r²SCAN predicts that a peroxo species hosting self-trapped holes (charge state +2) in amorphous In-Ga-Zn-O (cation composition 1:3:6) (on atoms within a few Å of an O site at the top of the valence band, originally bonded to Zn at 1.93 Å, Zn at 2.02 Å, Zn at 2.03 Å, Zn at 2.13 Å, Fermi level at the conduction band minimum, against the perfect film) (remark: a learned potential made the glass; not checked against measurements, and a related check on crystals missed; one site in one model; the holes would rather be in the valence band) has an energy required to form the defect in charge state +2 of 2.97 eV.
rev-vdW-DF2 gives Ru(0001) with adsorbed CCHCH2CCCH2CH2CO (remark: this method missed its lab check) an E_f [CH4(g)/H2O(g)/H2(g) reference] of 6.47 eV.
r²SCAN gives the N_O defect in a-In-Ga-Zn-O with a cation ratio of In:Ga:Zn = 2:1:1 (parent site O, CN = 4: Zn 1.97 Å, In 2.16 Å, In 2.18 Å, In 2.26 Å, Fermi level: CBM, references: ½N2, ½O2) (remark: a learned potential made the glass; not checked against measurements, and a related check on crystals missed; one site in one model) an energy required to form the defect in charge state +1 of 5.89 eV and an energy required to form the defect in charge state -1 of 4.26 eV.
HSE gives an O vacancy in amorphous In-Ga-Zn oxide (In:Ga:Zn = 1:3:2) (mean over 5 sites with 1 In + 1 Ga + 1 Zn around the O site, Fermi level at the conduction band minimum, against ½O2) (remark: a learned potential made the glass; not checked against measurements) an energy required to form the defect in charge state +2 of 4.11 eV.
optB88-vdW//rev-vdW-DF2 predicts that Zn(hfac) adsorbed on Cu(111) (hfac: hexafluoroacetylacetonate) (remark: the same calculation in rev-vdW-DF2 missed its lab check) has a formation energy referenced to solid Zn and gas-phase H2O, CH4, HF and H2 of 8.18 eV.
rev-vdW-DF2 gives Pt(CH3)2(CO)/PtSi(011), Si-terminated, axes b < a < c (remark: this method missed its lab check; some starts fell apart, so it may be short-lived) a formation energy ΔEf with respect to solid platinum and gaseous CH4, H2O and H2 of 2.85 eV.
optB88-vdW//rev-vdW-DF2 gives CCHCH2CHC adsorbed on Ir(111) (remark: the same calculation in rev-vdW-DF2 missed its lab check) a formation energy w.r.t. CH4(g) + H2(g) of 3.92 eV.
rev-vdW-DF2 predicts that Ti(CH2) adsorbed on Si-terminated TiSi(210) (axes b < c < a) (remark: this method missed its lab check) has a ΔEf (vs. Ti(s), CH4(g), H2(g)) of 1.40 eV.